First-principles data

According to DFT-PBEsol, TiFe₃PtNi in Amm2 (remark: doubtful) has a calculated density of 10.64 g cm⁻³, an avg. NN distance r_NN of 2.534 Å, an a-axis lattice constant of 3.558 Å, a cell length b of 3.609 Å, a unit cell dimension c of 11.41 Å and a mean Ti-site bond distance (CN = 13) of 2.674 Å.
According to PET-OMAD-S (machine-learned potential), CaTaN₂ in I4₁/amd has a lowest optical phonon frequency at Γ (imaginary shown as negative) of 81.48 cm^-1.
According to DFT-PBEsol, LuScCu₂O₂Se₂ in P4mm (remark: doubtful) has an average electronic part of the relative permittivity of 9.656 and a long-wavelength refractive index n_∞ averaged over polarisation directions of 3.107.
According to hybrid DFT (HSE06), Sc₂Rh₄ZnIn in R3̄m has a theoretical E_g of 0.00 eV.
According to vdW-DF-cx, α-Ga2O3 in R-3c has a theoretical minimum vertical band gap of 2.996 eV. In experiments on Ga2O3 (R-3c), the smallest direct gap is 5.32 eV (corundum).
According to SevenNet-0 (machine-learned potential), Mn₁₅Co in Cmmm (remark: doubtful; without LO-TO splitting) has a top zone-centre optical mode of 264 cm^-1.
According to DFT (r2SCAN), PdNi4Cu4In3 in P3m1 (at 6 GPa) has a dilatation ΔV/V of -3.621 %.
According to Hartree-Fock, alpha-SeO₂ has an absorption edge at α = 10 μm⁻¹ of 13.49 eV, a reflectance at 589 nm of 5.365 %, a n at 589 nm of 1.603, an extinction coefficient at 589 nm of 0.000, a n at 193 nm of 1.667 and an extinction coefficient at 193 nm of 0.000. As measured, it has a refractive index of 1.76 (at 589 nm).
According to MACE-MPA-0 (machine-learned potential), AlTa₃C₄ in C2/m has a formation energy from the elements of -0.38 eV/atom.
According to DFT (LDA), BaSrLaFeO₆ in F4̄3m (remark: not the ground state) has a largest local magnetic moment (spin contribution) of 2.248 μB.
At the DFT-PBEsol level, IrRu4Ag3 in P3m1 shows a volume of 14.5 Å³/atom.
At the DFT-PBEsol level, Rh₇Co in Fm3̄m (remark: not the ground state) shows a lowest optical phonon frequency at Γ (imaginary shown as negative) of 116.7 cm^-1.
At the DFT-PBEsol level, CaNi₂AlGa in I4̄m2 shows a formation energy from the elements of -0.41 eV/atom.
According to MS0, Sr2Bi2O7 in Imma has a theoretical minimum vertical band gap of 0.901 eV.
At the DFT-PBEsol level, Pt₅Au in Cmmm shows an electronic DOS in a window of about ±0.2 eV centered on the Fermi energy of 1.411 states/eV per atom.
At the hybrid DFT (HSE06) level, Ga4Al3P2As5 in Imm2 (at 1 GPa) shows a longest P bond length in the first coordination shell of 2.385 Å and a dilatation ΔV/V of -1.228 %.